Simulation summary

r2SCAN run on c-BP (remark: signs depend on the cell's orientation) finished: ions' part of the Pockels coefficient (r41) = -0.17 pm/V
r2SCAN run on Mg2HgCdS4 [I-42m] (remark: signs depend on the cell's orientation) finished: ions' part of the Pockels coefficient (r41) = 2.39 pm/V, ions' part of the Pockels coefficient (r63) = 1.63 pm/V
r2SCAN run on orthorhombic yttrium tungsten nitride YWN₃ [Ama2, no. 40] (remark: signs depend on the cell's orientation) finished: ions' part of the Pockels coefficient (r23) = -1.72 pm/V, ions' part of the Pockels coefficient (r42) = 0.51 pm/V, ions' part of the Pockels coefficient (r33) = 0.58 pm/V, ions' part of the Pockels coefficient (r51) = 0.16 pm/V, ions' part of the Pockels coefficient (r13) = 0.51 pm/V
r2SCAN run on tetragonal calcium zirconium fluoride Ca₂ZrF₈ [I4̄2m, no. 121] (remark: signs depend on the cell's orientation) finished: ions' part of the Pockels coefficient (r41) = 0.84 pm/V, ions' part of the Pockels coefficient (r63) = 0.82 pm/V
r2SCAN run on Ga2S3 [Imm2] (remark: signs depend on the cell's orientation) finished: ions' part of the Pockels coefficient (r51) = 1.91 pm/V, ions' part of the Pockels coefficient (r23) = -0.43 pm/V, ions' part of the Pockels coefficient (r42) = -0.25 pm/V, ions' part of the Pockels coefficient (r13) = 0.05 pm/V, ions' part of the Pockels coefficient (r33) = -0.56 pm/V
r2SCAN and r2SCAN+rVV10 run on tetragonal silver scandium aluminum telluride Ag₂ScAlTe₄ [I4̄, no. 82] (remark: signs depend on the cell's orientation) finished: ions' part of the Pockels coefficient (r41) = -1.52 pm/V, ions' part of the Pockels coefficient (r63) = -1.45 pm/V, ions' part of the Pockels coefficient (r13) = 0.47 pm/V, ions' part of the Pockels coefficient (r51) = 0.39 pm/V
r2SCAN and r2SCAN+rVV10 run on KNdGeS4 [P21] (remark: signs depend on the cell's orientation) finished: ions' part of the Pockels coefficient (r22) = -1.76 pm/V, ions' part of the Pockels coefficient (r32) = 0.70 pm/V, ions' part of the Pockels coefficient (r12) = 0.58 pm/V, ions' part of the Pockels coefficient (r52) = -0.72 pm/V, ions' part of the Pockels coefficient (r43) = 0.08 pm/V, ions' part of the Pockels coefficient (r61) = -0.03 pm/V
r2SCAN and r2SCAN+rVV10 run on orthorhombic SrAu₂GeSe₄ [I222, no. 23] (remark: signs depend on the cell's orientation) finished: ions' part of the Pockels coefficient (r41) = 3.00 pm/V, ions' part of the Pockels coefficient (r63) = 0.07 pm/V, ions' part of the Pockels coefficient (r52) = 0.29 pm/V
r2SCAN run on cubic TiSiO₄ [F4̄3m, no. 216] (remark: signs depend on the cell's orientation) finished: ions' part of the Pockels coefficient (r41) = -1.51 pm/V
r2SCAN and r2SCAN+rVV10 run on monoclinic AsS₂ [C2, no. 5] (remark: signs depend on the cell's orientation) finished: ions' part of the Pockels coefficient (r22) = 8.52 pm/V, ions' part of the Pockels coefficient (r12) = 1.81 pm/V, ions' part of the Pockels coefficient (r43) = 0.26 pm/V, ions' part of the Pockels coefficient (r61) = 1.70 pm/V, ions' part of the Pockels coefficient (r41) = 0.05 pm/V, ions' part of the Pockels coefficient (r52) = 0.10 pm/V
r2SCAN and r2SCAN+rVV10 run on orthorhombic GeF₂ [P2₁2₁2₁, no. 19] (remark: signs depend on the cell's orientation) finished: ions' part of the Pockels coefficient (r63) = 6.54 pm/V, ions' part of the Pockels coefficient (r52) = 2.95 pm/V, ions' part of the Pockels coefficient (r41) = 2.15 pm/V
r2SCAN run on Ag2HgGeS4 [Pc] (remark: signs depend on the cell's orientation) finished: ions' part of the Pockels coefficient (r11) = 3.67 pm/V, ions' part of the Pockels coefficient (r21) = -3.86 pm/V, ions' part of the Pockels coefficient (r23) = 1.94 pm/V, ions' part of the Pockels coefficient (r13) = -1.49 pm/V, ions' part of the Pockels coefficient (r62) = -2.21 pm/V, ions' part of the Pockels coefficient (r42) = 0.38 pm/V